1. VCo₃Ni₂ (C2/m, No. 12): DFT (PBEsol) (remark: doubtful) average DOS within approximately ±0.2 eV of the Fermi level 1.230 states/eV per atom, electron spin polarization in an energy window around EF -42.51 %, maximum local spin moment 1.078 μB